Simulation summary

crystal & symmetry & case & functional & cubic forces at classical thermal displacements percent of harmonic & four phonon percent of heat carrying phonons scattering & tunnelling percent of conductivity \\
\hline
orthorhombic MnPt₃O₆ & No. 65 & at 300 K & r²SCAN+U & 12 & 7 & 1 \\
cubic Mn₃Co₂₀B₆ & No. 225 & at 300 K & r2SCAN & 15 & 3 & 5 \\
monoclinic MnSc₂CrO₆ & No. 14 & at 300 K & r²SCAN+U & 14 & 8 & 9 \\
M-NdNbO₄ & - & at 600 K & r2SCAN & 20 & 23 & 29 \\
TiAl3-type VPt₃ & - & at 600 K & r2SCAN & 22 & 14 & 5 \\
tetragonal Ca₂CuO₂Br₂ & No. 139 & at 300 K & r²SCAN+rVV10 & 17 & 8 & 6 \\
alpha-Mg₂V₂O₇ & - & at 300 K & r2SCAN & 15 & 4 & 9 \\
Ba3Fe3NbSi2O14 & P321 & at 600 K & r²SCAN+U & 23 & 14 & 47 \\
RbAgO & I4/mmm & at 300 K & r2SCAN & 26 & 10 & 9 \\
OsSbSe & P21/c & at 600 K & r2SCAN & 16 & 5 & 1 \\
orthorhombic NaScP₂S₆ & No. 43 & at 300 K & r2SCAN & 16 & 12 & 20 \\
tetragonal Ca₃Cu₂O₄Cl₂ & No. 139 & at 300 K & r2SCAN & 17 & 12 & 11 \\